Within r2SCAN, PtSi (Cmcm) is found to have a resistivity times mean free path along worst axis of 23.8 ×10⁻¹⁶ Ω m².